Simulation summary

PBEsol run on Zn₄S₂SeTe (space group P3m1, #156) finished: theoretical density = 4.995 g/cc, mean nearest-neighbour (NN) spacing = 2.386 Å, unit cell dimension a = 3.962 Å, length of lattice vector c = 13.02 Å, mean bond length between the Zn site and its 4 nearest neighbours = 2.435 Å
rMS-RPBEl run on LaScP₂ (space group R3̄m, #166), on the lattice of LaYP2 finished: calculated electronic band gap = 0.00 eV